Simulation summary

Task: estimate the LAK result for a V_O in an m-HfO₂(010) stack with W(110) electrodes on both sides and 5.6 excess O/nm² (1.9 Å from the terminating plane of the electrode at interface 2, local bonding 2 Hf + 1 W, density per area 9.4×10¹³ cm⁻²) (remark: one site in one model; not checked against measurements).
Answer: formation energy at the Fermi energy of the electrode, using the O₂ molecule as the chemical potential reference 4.46 eV, E_scav(O), this site → interstitial in the electrode interior (negative = exothermic) 5.11 eV and interface segregation energy of O from this site, nearer interface (negative if favourable) 0.62 eV

Task: estimate the HSE06 ΔSCF on r2SCAN+rVV10 geometries result for an O atom (in C2F3O2; bonded to C, and to Si of the surface) of the adsorbed product of the step OH* + CF3COOH → O2CCF3* + H2O on amorphous SiO2 with 4.1 OH per nm² (coverage 0.69 per nm²) (remark: not checked against measurements; one small patch, and a learned potential made the glass; the surface is metastable, as it has a lower form; the product may have lower forms).
Answer: O 1s BE shift (reference: O attached to C in CF₃COOH vapor) 0.32 eV

Task: estimate the HSE06 (relaxed in HSE06) result for an O vacancy in amorphous InGaZnO4 (cooled at 270 K/ps) (remark: a learned potential made the glass; not checked against measurements).
Answer: σ over sites of the lowest single-hop barrier for vacancy migration, charge +2 0.31 eV

Task: estimate the scalar-relativistic r2SCAN result for an isolated pair of neutral Pd and Cs atoms (lowest electronic state found).
Answer: highest occupied molecular orbital energy at a separation of 1.4 Å -2.95 eV, highest occupied molecular orbital energy at a separation of 1.5 Å -2.95 eV, highest occupied molecular orbital energy at a separation of 1.6 Å -2.94 eV, highest occupied molecular orbital energy at a separation of 1.8 Å -2.92 eV, highest occupied molecular orbital energy at a separation of 2 Å -2.93 eV and highest occupied molecular orbital energy at a separation of 2.2 Å -2.96 eV